Compound, Space group, System, Theory, Remark, ΔE_f [eV]
TiZr2N, "Immm, orthorhombic", "neutral C in an interstitial position, 36-atom supercell, referenced to the pure elements", LDA, doubtful: it includes the strain energy of another functional's geometry, -2.00
Y2Ni4AuAs3, P-4m2, "neutral Y vacancy, 30-atom cell, from the pure elements", BEEF-vdW, doubtful: it includes the strain energy of another functional's geometry, 3.73
CuSr2O2ClI, "I4mm, tetragonal", "neutral Cu-on-Sr antisite (site 2 of 2), 35-atom supercell, referenced to the pure elements", HSE06, doubtful: it includes the strain energy of another functional's geometry, 6.86
Zn7AuY2, "P-4m2, tetragonal", "neutral Zn vacancy (site 4 of 5), 30-atom supercell, referenced to the pure elements", PET-MAD-S 1.6 (machine-learned potential), doubtful: it relaxed to a cell whose proportions differ from the given one's by over 8%, 0.85
Si7C4Ge3, P1, "neutral Si vacancy (site 2 of 7), 28-atom cell, from the pure elements", r²SCAN, -, 1.17
Zn2Rb2OS2, "C2/m, monoclinic", "neutral Rb vacancy, 28-atom supercell, referenced to the pure elements", optB88-vdW, doubtful: it includes the strain energy of another functional's geometry, 3.57
SnHf2Se6, -, "neutral Se-on-Sn antisite in a sheet, 36-atom supercell, referenced to the pure elements", r²SCAN, -, 1.76
Ni2AgIO6, "R3, rhombohedral", "neutral Ni-on-Ag antisite, 40-atom supercell, referenced to the pure elements", PBEsol, doubtful, -1.00
LiAgAl2Se4, I-4, "neutral Ag-on-Al antisite (site 1 of 2), 32-atom cell, from the pure elements", PBEsol, -, 3.57
MgY2ScC, P4/mmm, "neutral Y vacancy, 30-atom cell, from the pure elements", r2SCAN+D3(BJ), -, 3.91
Mo3Ti, "Cmmm, orthorhombic", "neutral Mo vacancy (next to 6 Mo and 2 Ti), Mo-rich environment, 36 atoms per supercell", r²SCAN, -, 3.53
PtIrW2, "P4/mmm, tetragonal", "neutral Pt vacancy, 36-atom supercell, referenced to the pure elements", r²SCAN, -, 3.12